Calculated properties

atomic K incorporated interstitially in a-C:H ([H] = 36 at.%), in charge state +1, mean value across supercells by r2SCAN+rVV10 on r2SCAN geometries (remark: not checked against measurements; the glass is a bond-switching model; a lower path may be missing) -> barrier to migrate 10 Å from its lowest site 1.46 eV
added Be atom in a-Al2O3, in charge state +2, mean value across supercells by HSE06 on r2SCAN geometries (remark: not checked against measurements; a learned potential made the glass) -> barrier to migrate 10 Å from its lowest site 2.55 eV
one extra Co atom in porous carbon-doped silicon oxide (SiCOH) with two methyl groups for each three Si, in charge state 0, mean value across supercells by PBEsol on r2SCAN geometries (remark: not checked against measurements; the glass is a bond-switching model; a saddle is unconfirmed; a lower path may be missing; charge or spin leaves the guest in some cells; an electronic state is unsure) -> barrier to migrate 10 Å from its lowest site 2.77 eV
interstitial La atom in phosphosilicate glass with P/Si ratio 1/8, in charge state +1, mean value across supercells by r²SCAN (remark: not checked against measurements; the glass is a bond-switching model; a lower path may be missing; a saddle is unconfirmed) -> barrier to migrate 10 Å from its lowest site 2.83 eV
added Na atom in a-WO3, in charge state +1, mean value across supercells by r²SCAN (remark: not checked against measurements; a learned potential made the glass) -> barrier to migrate 10 Å from its lowest site 0.72 eV
ordinary-density a-SiO2 from a bond-switching model, with one extra Li atom, in charge state +1, mean value across supercells by r²SCAN (remark: not checked against measurements; the glass is a bond-switching model) -> barrier to migrate 10 Å from its lowest site 0.64 eV
added Na atom in a-SiO2, in charge state +1, mean value across supercells by DD-PBE0 on r2SCAN geometries (remark: the same calculation in r2SCAN missed its lab check; a learned potential made the glass) -> barrier to migrate 10 Å from its lowest site 0.45 eV
added Cu atom in a-SrTiO3, in charge state +2, mean value across supercells by PBEsol on r2SCAN geometries (remark: not checked against measurements; a learned potential made the glass) -> barrier to migrate 10 Å from its lowest site 1.76 eV
added Sb atom in a-Si3N4, in charge state 0, mean value across supercells by DD-PBE0 on r2SCAN geometries (remark: not checked against measurements; a learned potential made the glass; a saddle is unconfirmed; the guest binds to a flaw of the glass in some cells; a lower path may be missing) -> barrier to migrate 10 Å from its lowest site 5.51 eV
added K atom in a-Al3O3N, in charge state +1, mean value across supercells by r2SCAN+rVV10 on r2SCAN geometries (remark: not checked against measurements; a learned potential made the glass; a lower path may be missing) -> barrier to migrate 10 Å from its lowest site 3.76 eV
extra K atom in borophosphosilicate glass with 3 B and 2 P per 14 Si, in charge state +1, mean value across supercells by DD-PBE0 on r2SCAN geometries (remark: not checked against measurements; the glass is a bond-switching model) -> barrier to migrate 10 Å from its lowest site 2.04 eV
interstitial K in a-SiN:H with 20 at.% H, in charge state 0, mean value across supercells by r2SCAN+rVV10 on r2SCAN geometries (remark: not checked against measurements; the glass is a bond-switching model; charge or spin leaves the guest in some cells; a lower path may be missing; the guest binds to a flaw of the glass in some cells) -> barrier to migrate 10 Å from its lowest site 2.22 eV
added K atom in a-CaMgSi2O6, in charge state 0, mean value across supercells by r2SCAN+rVV10 on r2SCAN geometries (remark: not checked against measurements; a learned potential made the glass; charge or spin leaves the guest in some cells) -> barrier to migrate 10 Å from its lowest site 2.39 eV
an extra Mg atom in organosilicate glass (SiCOH) with one methyl group to each Si, charge +2, mean over cells by PBEsol on r2SCAN geometries (remark: not checked against measurements; the glass is a bond-switching model) -> barrier to migrate 10 Å from its lowest site 2.02 eV
added Li atom in a-GeO2, in charge state +1, mean value across supercells by HSE06 on r2SCAN geometries (remark: not checked against measurements; a learned potential made the glass) -> barrier to migrate 10 Å from its lowest site 0.77 eV
added Al atom in a-Si4O5N2, in charge state +1, mean value across supercells by r²SCAN (remark: not checked against measurements; a learned potential made the glass; a lower path may be missing) -> barrier to migrate 10 Å from its lowest site 3.63 eV